compound, symmetry, theory, remark, Eg (r2SCAN starting point of G0W0) [eV]
DyGaO3, Pnma, derived from DFT (r²SCAN), 4f levels left out, 4.78
Cd4Te2SeS, I-4, derived from DFT (r²SCAN), -, 1.10